Calculated properties

TiNiSi [P4/nmm], vanadium substituting for Ti, 25% V doping; GGA-PBEsol; density of states within about 0.4 eV of the Fermi level 0.720 states/eV per atom
1T-FeCl<sub>2</sub>, isolated sheet, number of layers: 2; DFT-LDA; work function 5.35 eV
SnPtSe4 [P2/m]; r2SCAN+rVV10; formation energy -0.46 eV per atom
MgZnTe2 [P3m1], (11-20) surface, 6.6 Å film; HSE06@PBE; calculated band gap 3.04 eV
GaAlN<sub>2</sub> [P4/mmm], neutral point defect V<sub>Ga</sub>, 32-atom supercell at +0.8% (001) epitaxial strain; DFT-LDA (remark: doubtful: the moment doesn't fit the electron count, so bands are partly filled on this k-mesh); net spin moment of the cell 1.271 μB; largest spin moment on one atom 0.129 μB
GaAlNAs [R3m]; GGA-PBE; density of states within about 0.4 eV of the Fermi level 0.155 states/eV per atom
CuAuSn (0 0 1) [I4/mmm], slab thickness = 6.5 Å; DFT-LDA (remark: doubtful: it includes the strain energy of another functional's geometry); surface energy 0.83 J/m²
AgHF<sub>2</sub> (11-20) [R-3m], slab thickness = 7.4 Å; HSE03; ionization potential 7.20 eV
InGaSSe [P3m1], point defect Br<sub>S</sub> (next to 3 In), 1 of 8 replaced; PBE+D3(BJ); lattice constant a 3.827 Å; lattice constant c 16.28 Å; mean distance from the doped site to its 3 nearest neighbours 2.835 Å; change in volume per atom 1.261 %
BaAg<sub>2</sub>O<sub>2</sub> [I4<sub>1</sub>/amd], neutral point defect V<sub>Ag</sub>, 30 atoms per supercell, pure elements as reference; r2SCAN+rVV10; formation energy 1.45 eV
SnMgTiTe<sub>4</sub>, point defect Bi<sub>Sn</sub> in a sheet, 1 of 4 replaced; GGA-PBE; density of states within about 0.4 eV of the Fermi level 0.538 states/eV per atom; spin polarisation near the Fermi level 47.54 %; net spin moment of the cell 2.275 μB; largest spin moment on one atom 0.610 μB
B1 KCl (1 1 0), slab thickness = 13.3 Å; r²SCAN; surface energy 0.30 J/m² [measured: KCl (Fm-3m): mean surface energy = 0.11 J/m² (298 K)]
cubic RbMnF<sub>3</sub>, point defect Cr<sub>Mn</sub>, 1 of 8 replaced; DFT-LDA; lattice constant a 4.132 Å; mean distance from the doped site to its 6 nearest neighbours 2.031 Å; change in volume per atom -0.459 %
TiMoN<sub>2</sub> [P6<sub>3</sub>/mmc]; DFT-LDA; density of states within about 0.4 eV of the Fermi level 0.518 states/eV per atom
GaAlS<sub>3</sub> [C2/m]; GGA-PBEsol; formation energy -0.81 eV per atom
Li2ZnSi2O6 [P2]; MACE-MPA-0 (machine-learned potential); formation energy -2.52 eV per atom
quartz-type GeO<sub>2</sub> (0001), slab thickness = 11.4 Å; GGA-PBEsol; electron affinity 4.79 eV
NaLiTa<sub>2</sub>O<sub>6</sub> [R3]; DFT-LDA; volume 11.0 Å³ per atom
HfVTe4 [P2/m], sheet, 1 layer; PBE+D3(BJ); mean distance to the nearest neighbour 2.768 Å; height between the outermost atoms 3.639 Å; lattice constant a 3.752 Å; lattice constant b 6.445 Å
CsSc<sub>3</sub>Au<sub>2</sub>Te<sub>6</sub> (1 1 0) [C2/m], slab thickness = 12.0 Å; optB88-vdW; ionization potential 4.91 eV
Hf<sub>3</sub>CN<sub>2</sub> [P-3m1], point defect B<sub>N</sub>, 1 of 8 replaced; MACE-MPA-0 (machine-learned potential); substitution energy 2.25 eV
RbSrCO<sub>3</sub>F, slab model of the (11-20) surface, thickness of about 8 Å, with substitution of the outermost O by S; DFT-LDA; electron affinity 2.52 eV
SnGe3 [P3m1], In substituting for Sn (site 2 of 2), 25% In; GGA-PBEsol; lattice constant a 4.139 Å; lattice constant c 13.82 Å; mean distance from the doped site to its 4 nearest neighbours 2.632 Å; change in volume per atom -0.300 %
Al<sub>3</sub>NPAs [P3m1]; GGA-PBEsol; formation energy -0.50 eV per atom